Simulation summary

## H_i near a-SiO₂ on β-Ga₂O₃(2̄01), 5.9 Å into the amorphous SiO2 from interface 2, bonded to 1 O at charge +1, bonded to 1 Si at charge -1
HISS results
remark: one site in one model; a metastable level in HSE06; includes a wider rearrangement of the stack; not converged with the cell's size; the same calculation in HSE06 missed its lab check
ε(0/-1) above the β-Ga₂O₃ valence band maximum: 2.33 eV

## O vacancy with added N near the interface of amorphous Al₂O₃ on β-Ga₂O₃(2̄01), 1.1 Å into the amorphous Al2O3 from interface 1
HSE06 results
remark: one site in one model; this method missed its lab check
ε(+2/0) above the β-Ga₂O₃ valence band maximum: 1.96 eV
ε(0/-1) above the β-Ga₂O₃ valence band maximum: 3.06 eV